According to hybrid DFT (HSE06), mercury zinc selenide (Hg3Zn4Se7) (R3, no. 146) has a formation energy of -0.63 eV per atom.